- MgTi3C (#221): GAM bulk modulus 131 GPa
- GaNiCaSr (#160): SevenNet-l3i5 (machine-learned potential) bulk modulus 13 GPa